Computed values

DFT-PBEsol predicts that Fe3Ni3AlSb in Amm2, No. 38 has a total magnetic moment per atom of 0.78 μB per atom. DFT-PBE predicts that Mo2Ru3Co in Cm, No. 8 (+1.6% uniaxial deformation along [010]) has a longest Co–X distance (X = first-shell neighbor) of 2.788 Å and an average transverse strain of -0.472 %. DFT-r2SCAN predicts that TiAs in P63/mmc, No. 194 (initial space group P63/mmc) has a bulk modulus of 127 GPa. revTPSS predicts that Ta in Im-3m has a near-Fermi-level density of states (DOS, window half-width ≈ 0.2 eV) of 1.292 states/eV per atom, a mean Fermi speed of 6.121 10⁵ m/s, a Voigt–Reuss–Hill shear modulus of 77.87 GPa, a Hill Young's modulus EH of 208.2 GPa, an elastic stiffness coefficient c11 of 297.6 GPa and an elastic stiffness coefficient c12 of 169.4 GPa. Measurements on it find a shear modulus of 69 GPa (0 K), a Young's modulus of 190 GPa, a C11 of 261 GPa (cubic, single crystal, 298 K, adiabatic) and a C12 of 154.46 GPa (cubic, single crystal, 298 K). DFT-PBEsol predicts that VTa2NbO8 in Cmmm, No. 65 ((010) in-plane biaxial strain of -2%) has a lattice parameter a of 6.597 Å, a lattice constant b of 6.864 Å, a length of lattice vector c of 5.836 Å, a ρ_calc of 7.964 g cm⁻³, a mean nearest-neighbor separation of 1.983 Å and a minimum first-shell distance around Ta of 1.963 Å. WC predicts that PtCo3Ge2Si2 in Pm, No. 6 (+2% uniaxial deformation along [001]) has a near-Fermi-level density of states (DOS, window half-width ≈ 0.2 eV) of 0.362 states/eV per atom. PET-OMAD-S (machine-learned potential) predicts that Sc2InGaN4 in Fmmm, No. 69 has an energy relative to the Pmm2 ordering of 7.754 meV/atom. DFT (LDA) gives a two-dimensional crystal of Sn2Ge2S4TeSe3 (biaxially strained in plane by +1.6%) a strain-induced change in total energy of 5.565 meV/atom and an average in-plane stress (tensile positive) of 1.414 N/m.